Computed values

Task: estimate the HSE06 result for a C vacancy near the interface of SiO2 on 4H-SiC(11-20) (in 4H-SiC, d = 3.8 Å from interface 2, site CN = 4 (Si)) (remark: one site in one model; a metastable level; includes a wider rearrangement of the stack; the carrier is trapped on other atoms nearby; this method missed its lab check; includes rebonding).
Answer: vertical level above valence band of 4H-SiC (charge -1 to -2) 3.30 eV, relaxation energy after the vertical transition (charge -1 to -2) 0.73 eV, vertical level above valence band of 4H-SiC (charge -2 to -1) 2.01 eV, relaxation energy after the vertical transition (charge -2 to -1) 0.56 eV and mass-weighted displacement ΔQ between the charge states (-1/-2) 4.5 amu^½ Å